Ni11Mn2O13 in P-1 / r²SCAN+U / K_0 202 GPa
KLa4Ti12Bi18 in Cmmm / r²SCAN+rVV10 / density 9.03 g/cc / signed distance to the hull of all other phases (positive above) 5 meV per atom / atomization energy per atom 4.05 eV atom⁻¹ / density of states at the Fermi level 0.50 per eV per atom
Rh2HfIn in I4/mmm, #139, interstitial helium atom / r2SCAN meta-GGA (remark: in a cell of 16 atoms) / binding energy of an extra helium atom to the host lattice -4.11 eV / relaxation volume of one He interstitial 10.6 Å³
Hf3O in Cmmm, #65 / r2SCAN meta-GGA / shear modulus μ 95 GPa / elastic modulus 236 GPa
Sr8MgAl3Nb4O24 in Pm-3m, #221 / r2SCAN meta-GGA / magnetic moment per atom 0.0 μB/atom
Ac2O3 in P-3m1, (01-12) surface / r2SCAN meta-GGA / specific surface energy 0.8 J m⁻²
Sr9Bi2Te6 in P21/c, #14 / HSE06 hybrid DFT / calculated lowest direct bandgap 1.54 eV
V5Re4S in Cmcm / r2SCAN meta-GGA / K_0 274 GPa
W4Al in I4/m / r2SCAN meta-GGA / atomic volume 16 A^3/atom
Ca5Sn2As6 in Pbam, #55 / r2SCAN meta-GGA / atomic volume 26 A^3/atom
HgMnTeO6 in P-31c, #163 / r2SCAN meta-GGA / ΔE_f -1.3 eV atom⁻¹
Be2GeSiAs4 in Pc, #7 / r²SCAN+rVV10 / ΔE_f -0.3 eV atom⁻¹
Cs6TlPb5Br18 in P-1, #2 / r²SCAN+rVV10 / density 4.93 g/cc / signed distance to the hull of all other phases (positive above) 23 meV per atom / atomization energy per atom 3.08 eV atom⁻¹
LaScGe in Pnma, #62, (102) face / r2SCAN meta-GGA / specific surface energy 1.1 J m⁻²
BiAlWO6 in P31c, #159 / r2SCAN meta-GGA / density 7.61 g/cc / signed distance to the hull of all other phases (positive above) 31 meV per atom / atomization energy per atom 5.76 eV atom⁻¹
Ac5RuS4 in P63/mmc / r2SCAN meta-GGA / atomic volume 29 A^3/atom
CaSnTe2 in R-3m, #166, neutral vacancy on the tin sublattice, Sn-rich limit / r²SCAN+rVV10 / ΔE_f 0.7 eV
kotulskite (PdTe), (10-10) face, sites: 1 / RPA, on RPBE's structures / RPA adsorption energy of OH 1.11 eV
HgZn6BeTe8 in P-42m, (110) surface / r²SCAN+rVV10 / specific surface energy 0.4 J m⁻²
CuBe3AlO5 in R3m, #160 / DD-r²SCANH with spin-orbit coupling / calculated band gap 4.6 eV
Ba2CaSc4In3O2 in I4/mmm, #139 / r2SCAN meta-GGA / γ (most stable face and termination) 0.23 J m⁻² / work function Φ for the most stable facet and termination 1.81 eV
K7Na8MoC16 in Pm, #6 / HSE06 hybrid DFT / calculated band gap 1.5 eV
AcB3O6 in C2/c / r2SCAN meta-GGA / density 5.28 g/cc / signed distance to the hull of all other phases (positive above) 12 meV per atom / atomization energy per atom 6.90 eV atom⁻¹
Cs2GaAlSe4 in C2/c, #15 / the study of doping limits (r²SCAN, against HSE06's band edges) / Fermi-level limit for hole doping, measured upward from the top of the valence band -0.16 eV / n-type pinning energy below the CBM 0.27 eV
CmAs23Te12Se24 in Cm, #8 / HSE06 hybrid DFT / calculated band gap 1.1 eV
Ba2LuH3O2 in Cccm, #66 / r2SCAN meta-GGA / signed distance to the hull of all other phases (positive above) 25 meV per atom
VFeSn in F-43m, (110) surface / r2SCAN meta-GGA / specific surface energy 1.6 J m⁻²
Ti3CrC4 in R-3m, #166 / r2SCAN meta-GGA / FM stabilisation energy against the most favourable competing order -9 meV per magnetic atom
Cd31CmPTe23S8 in Cm / r²SCAN+rVV10 (remark: the magnetic order is undecided) / max. atomic moment 6.69 μB
In2Ga7Te9 in C2/m, #12, (001) face / r²SCAN+rVV10 / specific surface energy 0.1 J m⁻²
Zn3Ti2GeN6 in Cm / r2SCAN meta-GGA / magnetic moment per atom 0.0 μB/atom
CsTa2V4Sb6 in C2/m, #12 / r²SCAN+rVV10 / density 7.48 g/cc / signed distance to the hull of all other phases (positive above) 4 meV per atom / atomization energy per atom 4.46 eV atom⁻¹ / density of states at the Fermi level 0.41 per eV per atom